DFT results

Calculations on Ba6MgIn5 [Cmmm] with r2SCAN yield a rigidity modulus of 14.0 GPa, a Young's modulus of elasticity of 34.7 GPa, a Poisson's ratio (μ) of 0.24, a calculated density of 4.99 g/cm^3, a modulus of hydrostatic compression of 22.6 GPa and a universal anisotropy factor AU of 1.7.